Computed values

At the transition-state theory on rev-vdW-DF2//r²SCAN+rVV10 level, the reaction O-Pd(acac)* + HCOOH → O-Pd(O2CH)* + Hacac (co-reactant's ligand exchange; following O-H* + Pd(acac)2 → O-Pd(acac)* + Hacac; the grafted Pd is bonded to one O and one OH of the surface) on α-cristobalite SiO2(101) with 4.9 single silanols per nm² (1.63 nm² cell) (remark: r2SCAN+rVV10 missed its lab check on barriers; the products lie above the transition state) shows a log10 of the rate of crossing the barrier in s⁻¹ (from the gas at 1 Torr, per free site, 100 °C) of -4.6, a log10 of the rate of crossing the barrier in s⁻¹ (from the gas at 1 Torr, per free site, 200 °C) of -3.4, a log10 of the rate of crossing the barrier in s⁻¹ (from the gas at 1 Torr, per free site, 300 °C) of -2.6, a log10 of the rate of crossing the barrier in s⁻¹ (from the gas at 1 Torr, per free site, 400 °C) of -2.1, a log10 of the rate constant of crossing the barrier in s⁻¹ (from the adsorbed state, 100 °C) of -3.3 and a log10 of the rate constant of crossing the barrier in s⁻¹ (from the adsorbed state, 200 °C) of 0.1. According to transition-state theory on r²SCAN+rVV10, the etch step Cl2(g) → Cl (on a further Si) + Cl (on a further Si), with the surface's Si-Si and Si-Si parted, and Si-H formed (the first reaction of Cl2 near the Si-Si back bond of (*Si)SiCl3; once the site has reacted with 2 HCl) on Si(111), with one H on each top Si atom (1.15 nm² cell) (remark: this method missed its lab check on barriers; another bond may react more easily) has a log10 of the rate of crossing the barrier in s⁻¹ (from the gas at 1 Torr, per free site, 25 °C) of -5.3, a log10 of the rate of crossing the barrier in s⁻¹ (from the gas at 1 Torr, per free site, 250 °C) of -1.6, a log10 of the rate of crossing the barrier in s⁻¹ (from the gas at 1 Torr, per free site, 600 °C) of 0.5, a log10 of the rate constant of crossing the barrier in s⁻¹ (from the adsorbed state, 25 °C) of 0.4, a log10 of the rate constant of crossing the barrier in s⁻¹ (from the adsorbed state, 250 °C) of 5.5 and a log10 of the rate constant of crossing the barrier in s⁻¹ (from the adsorbed state, 600 °C) of 8.3. According to transition-state theory on rev-vdW-DF2//r²SCAN+rVV10, the reaction Sb(CH3)3(g) → Sb(CH3)2* + CH3* (dissociative adsorption) at the two atoms of one dimer (bare As and bare As) on clean GaAs(001)(2×4)-β2 (top-layer dimer, 2.55 nm² cell) (remark: r2SCAN+rVV10 missed its lab check on barriers; a higher saddle may lie on the way) has a log10 of the rate of crossing the barrier in s⁻¹ (from the gas at 1 Torr, per free site, 400 °C) of -12.3, a log10 of the rate of crossing the barrier in s⁻¹ (from the gas at 1 Torr, per free site, 550 °C) of -9.8 and a log10 of the rate of crossing the barrier in s⁻¹ (from the gas at 1 Torr, per free site, 700 °C) of -8.0. At the transition-state theory on HSE06-D3(BJ)//r²SCAN+rVV10 level, the reaction H(g) + H* → H2(g) (abstraction by a radical) at a surface N adatom on H-passivated AlN(0001) (2×2) surface with N adatoms (surface supercell of 1.00 nm²) (remark: r2SCAN+rVV10 missed its lab check on barriers) shows a log10 of the rate of crossing the barrier in s⁻¹ (from the gas at 1 Torr, per free site, 1100 °C) of 3.5, a log10 of the rate of crossing the barrier in s⁻¹ (from the gas at 1 Torr, per free site, 1350 °C) of 3.9 and a log10 of the rate of crossing the barrier in s⁻¹ (from the gas at 1 Torr, per free site, 1600 °C) of 4.2. According to transition-state theory on r²SCAN+rVV10, the reaction O-BCl2* + H2O → O-BCl(OH)* + HCl (co-reactant's ligand exchange; following O-H* + BCl3 → O-BCl2* + HCl; the grafted B is bonded to two O of the surface) on hydroxylated m-HfO2(-111) slab carrying 2.3 terminal OH and 2.3 bridging OH groups per square nanometre (simulation cell of area 1.31 nm²) (remark: this method missed its lab check on barriers; the barrier may be largely the molecule's release from another site; the reference surface relaxed to a lower form) has a log10 of the rate of crossing the barrier in s⁻¹ (from the gas at 1 Torr, per free site, 300 °C) of -1.1, a log10 of the rate of crossing the barrier in s⁻¹ (from the gas at 1 Torr, per free site, 400 °C) of -0.4, a log10 of the rate constant of crossing the barrier in s⁻¹ (from the adsorbed state, 100 °C) of -9.0, a log10 of the rate constant of crossing the barrier in s⁻¹ (from the adsorbed state, 200 °C) of -4.2, a log10 of the rate constant of crossing the barrier in s⁻¹ (from the adsorbed state, 300 °C) of -1.0 and a log10 of the rate constant of crossing the barrier in s⁻¹ (from the adsorbed state, 400 °C) of 1.2. According to transition-state theory on RPBE//r²SCAN+rVV10, the reaction H2O → OH* + H* (dissociative adsorption) on bare Ge(100), with buckled dimers (p(2×2)) (1.28 nm² cell) (remark: r2SCAN+rVV10 missed its lab check on barriers) has a log10 of the rate of crossing the barrier in s⁻¹ (from the gas at 1 Torr, per free site, 100 °C) of -5.9, a log10 of the rate of crossing the barrier in s⁻¹ (from the gas at 1 Torr, per free site, 200 °C) of -4.3, a log10 of the rate of crossing the barrier in s⁻¹ (from the gas at 1 Torr, per free site, 300 °C) of -3.2 and a log10 of the rate of crossing the barrier in s⁻¹ (from the gas at 1 Torr, per free site, 400 °C) of -2.4.